Simulation summary

tetragonal Mn2CoNi (space group No. 119)
functional: HSE06
remark: doubtful: it includes the strain energy of another functional's geometry
formation enthalpy: 0.26 eV atom⁻¹

orthorhombic bismuth oxide (space group No. 60), (010)-oriented surface, film thickness 7.8 Å
functional: LDA
ionization energy: 5.15 eV

cubic double perovskite Ba2UZnO6, vanadium substitutional on U, 1 of 4 replaced
functional: PBEsol
remark: doubtful
net spin magnetic moment per cell: 1 Bohr magnetons

tetragonal AuAg2Sn (space group No. 119), (100)-oriented surface, film thickness 6.5 Å
functional: MS-PBEl
remark: doubtful: it includes the strain energy of another functional's geometry
surface formation energy: 0.75 J/m²

Sc3InAl2N6 (space group Pm)
functional: LC-ωPBE
theoretical widest band gap in the vicinity of the Fermi level: 7.206 eV
theoretical E_LUMO − E_HOMO: 7.206 eV

rhombohedral NiAgCu2 (space group No. 160), (11-20)-oriented surface, film thickness 3.9 Å
functional: HISS
theoretical bandgap energy: 0.00 eV

monoclinic CoCrP2 (space group No. 11), (010)-oriented surface, film thickness 6.1 Å
functional: PBEsol
theoretical bandgap energy: 0.00 eV

HfMoFe4 (space group F-43m), neutral Mo-on-Hf antisite, 24-atom cell
functional: PBEsol
average outward relaxation of the first-neighbor shell around the defect: -0.055 Å
maximum change in position of a host atom: 0.152 Å